Computed values

Formula, Case, Functional, Remark, Shortest edge of the pseudocubic cell [Å], Middle edge of the pseudocubic cell [Å], Longest edge of the pseudocubic cell [Å]
"gadolinium-doped Hf0.75Zr0.25O2, antipolar orthorhombic phase (Pbca), 6.25% of cation sites doped, 1.56% of oxygen sites vacant as compensation", "zero pressure, one Hf23Zr7Gd2O63 SQS", DFT (PBEsol), not checked against measurements, 5.033, 5.078, 5.243
"lutetium-doped HfO2 in the polar Pca2_1 phase, Lu on 6.25% of cation sites with compensating V_O on 1.56% of O sites", "epitaxially strained to the (111) plane of the polar phase at -2% biaxial strain, in its own lowest-energy orientation, single Hf30Lu2O63 SQS", DFT-LDA, not checked against measurements, 4.961, 4.991, 5.141
monoclinic (P21/c) Hf0.5Zr0.5O2 with Y on 3.12% of the cation sites and F on 1.56% of the anion sites, "stress-free, one quasi-random Zr16Hf15YO63F cell", r2SCAN meta-GGA, not checked against measurements, 5.147, 5.209, 5.323
Hf0.5Zr0.5O2 in the centrosymmetric orthorhombic Pbcn structure with scandium substituting for 6.25% of the cations and chlorine for 3.12% of the anions, "zero pressure, one Hf15Zr15Sc2O62Cl2 SQS", r2SCAN meta-GGA, not checked against measurements, 4.969, 5.252, 5.771
"scandium and molybdenum co-doped tetragonal-phase Hf0.5Zr0.5O2 (P42/nmc), at 12.5% and 6.25% of cation sites, respectively", "zero pressure, one Hf13Zr13Sc4Mo2O64 SQS", r2SCAN+rVV10, not checked against measurements, 5.058, 5.071, 5.179
"P21/c Hf0.25Zr0.75O2 with 12.5% of the cations replaced by Al, charge-balanced by O vacancies at 3.12% site concentration", "zero pressure, one Zr21Hf7Al4O62 SQS", DFT-LDA, not checked against measurements, 5.001, 5.132, 5.168
"Ba/W co-substituted Hf0.5Zr0.5O2 (monoclinic, P21/c) with cation fractions of 3.12% and 3.12%, respectively", "zero pressure, one Hf15Zr15BaWO64 SQS", HSE06 hybrid DFT, not checked against measurements, 5.167, 5.201, 5.334
Pca2₁ HfO2 with 12.5% Ce on the cation sites, "epitaxially strained to the (111) plane of the polar phase at 0% biaxial strain, in its own lowest-energy orientation, single Hf28Ce4O64 SQS", DFT-LDA, not checked against measurements, 5.037, 5.066, 5.214